Computed values

BaInBO3F2 (P-62c), neutral Ba vacancy, 48-atom cell, from the pure elements
functional: r²SCAN
remark: doubtful: it includes the strain energy of another functional's geometry
ΔE_f: 11.84 eV

LiCuS (P42/mmc)
functional: PBEsol
remark: without LO-TO splitting
highest Γ-point phonon frequency: 485 cm⁻¹